[RPBE] near-interface Ge dangling bond backed by three O, GeO2 on Ge(001), 3.7 Å into the amorphous GeO2 from interface 2, total charge 0, reaction: Ge• + H2O → Ge-OH + H (remark: one path at one site in one model; the released atom ends up bonded, not free; the reactants have a lower arrangement; not checked against measurements): initial-state energy relative to the isolated neutral dangling bond and gas-phase H2O = 0.41 eV
[HISS] Ga DB backed by three N atoms near the interface of SiO2 with the polar faces of Al0.25Ga0.75N, 0.6 Å into the Al0.25Ga0.75N from interface 1, the metal face, (0001), of Al0.25Ga0.75N against SiO2, total charge 0, reaction: among the atoms of Ga• + H2O, a step that breaks Ga-O and O-H and forms Al-O, Ga-H, Ga-O and Ga-O (remark: one path at one site in one model; an end point may not be fully relaxed; may include a change elsewhere in the stack; the reactants have a lower arrangement; not checked against measurements): initial-state energy relative to the isolated neutral dangling bond and gas-phase H2O = -1.56 eV
[DFT (r2SCAN)] an As dangling bond (backed by three Ga) near the interface of HfO2 on GaAs(110), 1.2 Å into the GaAs from interface 2, the lower (110) face of GaAs against HfO2, total charge 0, reaction: As• + H2O → As-OH + H (remark: one path at one site in one model; the released atom ends up bonded, not free; an end point may not be fully relaxed; the path dips below its start; not checked against measurements): initial-state energy relative to the isolated neutral dangling bond and gas-phase H2O = -0.65 eV